First-principles data

Magnéli phase V5O9 (010) surface, O-terminated, with 2 O beneath | r2SCAN meta-GGA | work function φ 4.92 eV
Ba3SrCa2Te6 in C2/m, (512) surface, ending in BaSrTe2 (out of Ba3SrCa2Te6) over Ba2SrCaTe4 (out of Ba3SrCa2Te6) and Ba3SrCa2Te6, from the bulk band edges | HSE06 hybrid DFT | electron affinity 2.45 eV
gadolinium disilicate (Gd2Si2O7) in #14, (010) slab, terminated by O (out of GdO), with half a plane of O, half a plane of O, Si, O, Gd (out of GdO) and GdSiO beneath, from the bulk band edges | r2SCAN meta-GGA | VBM depth below vacuum 7.88 eV
Ti2Rh2SbAs in #6, nitrogen substitutional on arsenic, Wyckoff site 1a, (x, y, z) = (0.25, 0, 0.24), atomic chemical potentials minimizing the defect formation energy | r²SCAN with HSE06 band edges | formation energy E_f of the defect with charge +2 for a Fermi level at the top of the valence band 6.09 eV | formation energy E_f of the defect with charge +1 for a Fermi level at the top of the valence band 5.99 eV | formation energy E_f of the defect with charge 0 for a Fermi level at the top of the valence band 5.83 eV | formation energy E_f of the defect with charge -1 for a Fermi level at the top of the valence band 6.14 eV | formation energy E_f of the defect with charge -2 for a Fermi level at the top of the valence band 6.93 eV | formation energy E_f of the defect with charge -3 for a Fermi level at the top of the valence band 7.87 eV
beta-brass (CuZn) in Pm-3m, (100) surface, ending in half a plane of Zn over Cu | r2SCAN meta-GGA | surface energy γ 1.73 J/m^2
beta-molybdenum diboride, Ag at infinite dilution | r2SCAN meta-GGA (remark: it replaces Mo; with a chemical potential of -1.35 eV for the replaced atom) | dissolution energy from the elemental solute 2.66 eV
NiMnIn2O6 (111) surface in #14, terminated by 3 O, with O beneath, from the bulk band edges | HSE06 hybrid DFT | VBM depth below vacuum 7.16 eV
Zr3NiRhPdAl3 (11-20) surface in #174, terminated by 2 Al, with NiRhPd beneath | r2SCAN meta-GGA | work function φ 4.27 eV